Calculated properties

* HfRu2Cd (P4/mmm): mBEEF magnetic moment per atom 0.19 μB per atom
* ScGdO2 (R-3m), under 8 GPa pressure: optB86b-vdW+U magnetic moment per atom 1.75 μB per atom
* Mo2LaCsO8 (P-3m1): DFT-PBEsol bulk modulus K 20 GPa
* Ag2GeS3 (Cc), +1% equibiaxial strain in (010): PET-OMAD-S (machine-learned potential) strain energy Es 1.113 meV/atom, half-trace of the in-plane stress tensor (compression negative) 0.822 GPa
* Sn2P2Te5 (P-3m1), at the lattice parameters of Ge2P2Te5: rVV10 lowest optical-branch frequency at the BZ center (negative for an imaginary mode) -70.12 1/cm
* Co3Fe2MnSi6 (C2/m): PET-OMat-S (machine-learned potential) average volume per atom 10.7 Å³ per atom
* Al2Ga2N3P (Cmm2), (001) in-plane biaxial strain of +1.5%, no out-of-plane cell relaxation: hybrid DFT (HSE06) calculated band-gap energy 0.91 eV
* PdMg2 (I4/mmm), at the lattice parameters of Ti2Pd: BEEF-vdW lowest optical-branch frequency at the BZ center (negative for an imaginary mode) 202.8 1/cm